clean (0001)-oriented α-Al2O3 surface, surface Al atom (bonded to 3 O, and to Co of the adsorbate; 0.4 Å above the adsorbate-free surface's top heavy atom) beside the adsorbed product of the step CCTBA → CO* + C11H10Co2O5* (CCTBA dissociates at its Co-C bond), at a coverage of 0.73/nm² by r2SCAN+rVV10 (remark: the product may have lower forms) → minimum bond distance r_min(Al–O) 1.72 Å, longest Al–O bond length 1.73 Å, d(Al–Co_ads) 2.65 Å